Crystal, Case, Method, Remark, Result
amorphous SiO2 with 4.1 OH per nm², "reaction [C5H9O2]* + MoCl5 → Cl* + [C5H9O2]MoCl4 at a full inhibitor layer of pivalic acid (bound by tBuCOOH + OH* → C5H9O2* + H2O; 2.8 per nm²), 1.45 nm² cell, gas at 10 Pa", transition-state theory on r2SCAN+rVV10, not checked against measurements; an unconfirmed saddle; one patch of a glass that a learned potential made; the slab has a lower form; with estimated vibrations, "log10 of the net rate per site in s⁻¹ at 250 °C, ignoring competing reactions -2.5; log10 of the net rate per site in s⁻¹ at 400 °C, ignoring competing reactions -2.1; log10 of the net rate per site in s⁻¹ at 550 °C, ignoring competing reactions -1.8"
bare (0001) face of ruthenium, "reaction C6H9* + H2 → hexyne + H* at a full inhibitor layer of 3-hexyne (bound by hexyne → C6H9* + ½ H2; 3.2 per nm²), 1.57 nm² periodic slab, gas held at 10 Pa", transition-state theory on optB88-vdW//r2SCAN+rVV10, r2SCAN+rVV10 missed its lab check on layers' densities and losses; a barrierless path may exist; a higher saddle may lie on the way; the loss may only thin the layer, "log10 of the net rate per site in s⁻¹ at 150 °C, ignoring competing reactions -9.5; log10 of the net rate per site in s⁻¹ at 250 °C, ignoring competing reactions -5.9; log10 of the net rate per site in s⁻¹ at 350 °C, ignoring competing reactions -3.5; log10 of the net rate per site in s⁻¹ at 450 °C, ignoring competing reactions -1.8"